First-principles data

r2SCAN gives the Be–Si complex (Be$_{\mathrm{B}}$–Si$_{\mathrm{B}}$) in BN (F$\bar{4}$3m) (q = 0, point group Cs) a mean distance from Si to 4 N neighbours (for the defect's Si) of 1.677 Å, a mean distance from Be to 4 N neighbours (for the defect's Be) of 1.645 Å and a net spin moment of 0 μB.